DFT results

r2SCAN+rVV10 gives a C atom (bonded to 3 H and N; one of 8 alike) of intact adsorbed Hf(NMe2)4 on clean (10-10) surface of β-Si3N4 (coverage 0.76 per nm²) (remark: at best metastable, as a reacted form is lower; a bond of the surface opens) a d_min(C–H) of 1.09 Å, a largest bonded C–H distance of 1.10 Å, a bond length d(C-N) of 1.45 Å and a z − z(top heavy atom of the adsorbate-free surface) of 5.3 Å.

r2SCAN+rVV10 predicts that a C atom (in C2H5Al; bonded to 3 H and C) of the adsorbed product of the step O-H* + O-AlEt2* → (O)2AlEt* + C2H6 (earlier: AlEt3 monomer binds at O-H and loses Et as C2H6) on hydroxylated α-Al2O3(0001) slab carrying 15.3 bridging OH groups per square nanometer of surface (coverage 0.73 per nm²) (remark: the product may have lower forms) has a d_min(C–H) of 1.09 Å, a largest bonded C–H distance of 1.10 Å and a z − z(top heavy atom of the adsorbate-free surface) of 3.1 Å.

r2SCAN+rVV10 gives a C atom (in a molecule with no bond to the surface; bonded to 3 H and N; one of 10 alike) of intact adsorbed Ta(NMe2)5 on SiO2(101) (α-cristobalite, single SiOH: 4.9 nm⁻²) (coverage 0.61 per nm²) (remark: at best metastable, as a reacted form is lower) a d_min(C–H) of 1.09 Å, a largest bonded C–H distance of 1.10 Å, a bond length d(C-N) of 1.45 Å and a z − z(top heavy atom of the adsorbate-free surface) of 5.7 Å.

r2SCAN+rVV10 gives a C atom (in C12H29N3Ta; bonded to 2 H, N and C; 4.0 Å above the adsorbate-free surface's top heavy atom) of the adsorbed product of the step O-H* + Ta(NtBu)(NEt2)3 → O-Ta(NtBu)(NEt2)2* + HNEt2 on (0001)-oriented hexagonal La2O3 with a hydroxylated surface carrying 10.0 OH sites per nm² (coverage 0.83 per nm²) (remark: one of several forms of this termination; the surface is metastable, as it has a lower form; the product may have lower forms) a d_min(C–H) of 1.09 Å, a largest bonded C–H distance of 1.10 Å, a bond length d(C-N) of 1.46 Å and a bond length d(C-C) of 1.53 Å.